Compound & Symmetry & Functional & Volume [Å³/atom] \\
\hline
trigonal Pd$_{2}$In$_{3}$ & P$\bar{3}$m1 & DFT (r2SCAN) & 20.0 \\
SrCaMg2Zn2Ge4 & C222 & PET-OMAD-S (machine-learned potential) & 20.7 \\
C$_{4}$NbTi$_{2}$W & C2/m & DFT (r2SCAN) & 10.5 \\
monoclinic Cd$_{2}$Hg$_{2}$Zn$_{4}$Se$_{5}$S$_{3}$ & Pm & DFT-PBEsol & 24.1 \\